DFT results

Crystal, Case, Functional, Remark, Quadrupole coupling C_Q of ¹¹⁵In [MHz]
amorphous InGaZnO4, "In atom (bonded to 5 O; to 6 O without the defect; 2.44 Å from the defect) at an O vacancy (charge 0; the missing O was bonded to 2 In and 2 Zn; nearest metals In at 1.4 Å, Zn at 1.8 Å, In at 2.4 Å, Zn at 2.8 Å and In at 3.8 Å)", LAK on r2SCAN geometries, "such values missed their lab check, which had only other elements; a learned potential made the glass; the sign means little, as η is near 1", 206
a-InGaZnO (In:Ga:Zn = 5:1:3), "In atom (bonded to 6 O; 3.99 Å from the defect) at an O vacancy (charge +2; the missing O was bonded to 2 In, 1 Ga and 1 Zn; nearest metals In at 2.3 Å, In at 2.3 Å, Zn at 2.5 Å, Ga at 2.9 Å and In at 3.3 Å)", HSE06 on r2SCAN geometries, "such values missed their lab check, which had only other elements; a learned potential made the glass; the structure isn't a minimum in HSE06; includes a lasting rearrangement of the glass", -97